DFT results

Crystal  Method  Remark  Energy of reaction with all species adsorbed separately [eV]
dissociation of adsorbed NH2NH into adsorbed NHNH and H on Ru(10-15)  rev-vdW-DF2  not checked against measurements  -0.52